First-principles data

| Compound | Symmetry | Case | Theory | Remark | Result | measured |
|---|---|---|---|---|---|---|
| gamma-triphosphorus pentanitride | Imm2 | +2.4% biaxial (001) strain at constant perpendicular cell length | revTPSS | - | direction-averaged hole mass m_h (harmonic mean) 0.951 mₑ | - |
| YLiOTe | P3m1 | - | PBE | - | direction-averaged hole mass m_h (harmonic mean) 0.354 mₑ | - |
| 24R-silicon carbide | - | - | LDA | - | direction-averaged hole mass m_h (harmonic mean) 0.634 mₑ | SiC (phase not stated): hole mass = 1 m_e |
| SnGeBi4Te8 | - | atomically thin sheet, under an in-plane biaxial strain of +3.6% | PBE | doubtful | direction-averaged hole mass m_h (harmonic mean) 0.515 mₑ | - |
| CaCu2O4 | I41/a | -1.5% biaxial strain parallel to (001) | r2SCAN | doubtful | direction-averaged hole mass m_h (harmonic mean) 4.326 mₑ | - |
| Sr2PbTiO6 | P4/mmm | - | r2SCAN | - | direction-averaged hole mass m_h (harmonic mean) 1.281 mₑ | - |
| WMoS2Se2 | P3m1 | +1% biaxial (0001) strain at constant perpendicular cell length | GLLB-SC | - | direction-averaged hole mass m_h (harmonic mean) 0.737 mₑ | - |
| Na3K2F5 | R-3m | - | revPBE+D3(BJ) | - | direction-averaged hole mass m_h (harmonic mean) 3.284 mₑ | - |
| NaLiHgTe2 | P-4m2 | - | PBEsol | - | direction-averaged hole mass m_h (harmonic mean) 0.171 mₑ; Voigt–Reuss–Hill shear modulus 11.42 GPa; Young's modulus (Voigt–Reuss–Hill average) 30.40 GPa; elastic tensor component C11 49.20 GPa; elastic tensor component C12 15.54 GPa | - |
| BaCaF2Cl2 | R-3m | under an applied pressure of 2 GPa | LDA | - | direction-averaged hole mass m_h (harmonic mean) 3.437 mₑ | - |
| AlB5P6 | Cm | -1.6% uniaxial strain along [100] | PBE | - | direction-averaged hole mass m_h (harmonic mean) 0.302 mₑ; strain-induced change in total energy 3.068 meV per atom; uniaxial stress σ (positive in tension) -4.621 GPa | - |
| MgZnO2 | Cm | -1.2% [010] uniaxial strain | r2SCAN | doubtful | direction-averaged hole mass m_h (harmonic mean) 0.995 mₑ | - |